pristine (110) surface of rutile SnO2, ordered monolayer of the thiol C11H24S (R-SH → RS* + H*, R = undecyl, H* on a surface anion), 3.11 molecules per nm², 2 per cell by rev-vdW-DF2 (remark: not checked against measurements; sensitive to the slab's thickness) => ΔE_rxn per molecule (vs uncoated surface + gas, negative if favourable) -2.63 eV, area-normalized reaction energy with respect to the uncoated substrate and the vapor (negative values favorable) -8.2 eV/nm²